| compound | symmetry | case | method | remark | enthalpy of formation [eV atom⁻¹] |
|---|---|---|---|---|---|
| orthorhombic ZrGeSeTe3 | #36 | two-dimensional (2D) nanosheet, 1 layer | r2SCAN+D3(BJ)-ATM | doubtful: it includes the strain energy of another functional's geometry | -0.6 |
| tetragonal ZnNi4Sc5 | #123 | - | r²SCAN | - | -0.5 |
| monoclinic Pt2TaS2Se4 | #8 | - | HSE06+D3(BJ) | doubtful: it includes the strain energy of another functional's geometry | -0.6 |
| hexagonal Sn2Ga3FeSc3 | #189 | - | LDA | doubtful: it includes the strain energy of another functional's geometry | -0.6 |
| orthorhombic Hg3BeTeS3 | #38 | - | mBEEF | - | -0.3 |
| tetragonal In6Ni4La | #121 | - | HSE06 | doubtful: it includes the strain energy of another functional's geometry | -0.4 |
| hexagonal yttrium selenide fluoride (YSeF) | #194 | - | rev-vdW-DF2 | doubtful: it includes the strain energy of another functional's geometry | -3.0 |
| monoclinic CuLa2Si2 | #12 | - | r²SCAN | - | -0.7 |
| kagome-staircase nickel orthovanadate | - | - | r²SCAN | - | -2.0 |
| Cd3HgZnS5 | R3m | - | SOGGA | doubtful: it includes the strain energy of another functional's geometry | -0.5 |
| TaW2Mo4 | I4mm | - | r²SCAN | - | -0.1 |
| orthorhombic AZTS (Ag2ZnSnS4) | #26 | - | r2SCAN+SOC | - | -0.5 |
| tetragonal SnZnTl2Se4 | #121 | - | PET-OMat-S (machine-learned potential) | - | -0.5 |
| tetragonal Ga3Rh2Ru | #123 | - | GGA-PBEsol | - | -0.6 |
| monoclinic SnSr2S3 | #15 | - | r2SCAN+rVV10 | - | -1.9 |
| orthorhombic Ga5Co6Ge | #65 | - | HSE06 | doubtful: it includes the strain energy of another functional's geometry | -0.1 |
| orthorhombic AlLiK2P2 | #72 | - | r²SCAN | - | -0.8 |
| LaScTiIr2 | I-4m2 | - | HSE06 | doubtful: it includes the strain energy of another functional's geometry | -0.9 |
| orthorhombic Zn3PbSSe3 | #25 | - | GGA-PBEsol | - | -0.5 |
| tetragonal In2Ag2Ba | #129 | - | PET-OMAD-S (machine-learned potential) | - | -0.3 |
| cubic hafnium vanadate | #205 | - | HSE06 | doubtful: it includes the strain energy of another functional's geometry | -2.8 |
| monoclinic PtHf4S10 | #12 | two-dimensional (2D) nanosheet, 1 layer | HSE06+D3(BJ) | doubtful: it includes the strain energy of another functional's geometry | -1.4 |
| tetragonal ZnAgPS4 | #82 | - | SevenNet-l3i5 (machine-learned potential) | - | -0.4 |
| monoclinic Zn2SrRb2Se3S | #8 | - | MACE-MPA-0 (machine-learned potential) | - | -1.2 |
| tetragonal InMgBa4 | #123 | - | SevenNet-l3i5 (machine-learned potential) | - | -0.2 |
| monoclinic Ga3Al2N3As2 | #5 | - | MS-PBEl | - | -0.4 |
| rhombohedral Zr8C4N | #166 | - | BEEF-vdW | doubtful: it includes the strain energy of another functional's geometry | -0.9 |
| YCoSi | P4/nmm | - | r²SCAN | - | -0.7 |
| hexagonal Hf6Sb2As | #189 | - | PET-OMat-S (machine-learned potential) | - | -0.5 |
| ZrSiP2 | Pm | - | r2SCAN-L | doubtful: it includes the strain energy of another functional's geometry | -0.8 |
| orthorhombic ferrous selenate (FeSeO4) | #31 | - | GGA-PBEsol | not the ground state | -0.7 |
| triclinic IrScLu5O12 | #1 | - | r2SCAN+D3(BJ) | - | -3.3 |